[DFT (r2SCAN)] Ti6IrN4 (Cmcm): absorption cross section per unit volume of a small sphere in water from 400 to 700 nm = 17 μm²/μm³, absorption cross section per unit volume of a small sphere in water from 700 to 1350 nm = 5.2 μm²/μm³
[DFT (r2SCAN)] V4GeC2 (R-3m): formation enthalpy = -0.49 eV/atom
[r²SCAN+U] NaLi2Fe(CO3)(PO4) (P2_1): mean Bader atomic volume of sodium = 8.2 Å³, mean Bader atomic volume of lithium = 3.4 Å³, mean Bader atomic volume of iron = 10.1 Å³, mean Bader atomic volume of carbon = 3.4 Å³, mean Bader atomic volume of phosphorus = 2.8 Å³, mean Bader atomic volume of oxygen = 15.4 Å³
[DFT (r2SCAN)] Y3InB (Pm-3m): electronic DOS at the Fermi energy = 0.96 per eV per atom
[DFT (r2SCAN)] Sr2MgZn4Si3 (P-4m2): elastic constant C11 = 126 GPa, elastic constant C12 = 30.6 GPa, elastic constant C13 = 35.8 GPa, elastic constant C33 = 127 GPa, elastic constant C44 = 52.7 GPa, elastic constant C66 = 45.6 GPa
[DFT (r2SCAN)] SrIn2Ga2 (I4/mmm): indium 5s occupation number per atom = 1.0, mean energy of the filled indium 5s states measured from the Fermi level = -6.24 eV, indium 5p occupation number per atom = 2.4, mean energy of the filled indium 5p states measured from the Fermi level = -3.13 eV, gallium 4s occupation number per atom = 1.2, mean energy of the filled gallium 4s states measured from the Fermi level = -6.08 eV
[r²SCAN+rVV10] SrSiS3 (P21/c): electron effective mass m* = 2.10 m_e
[DFT (r2SCAN)] NbPtGa (F-43m): elastic constant C11 = 250 GPa, elastic constant C12 = 147 GPa, elastic constant C44 = 95.2 GPa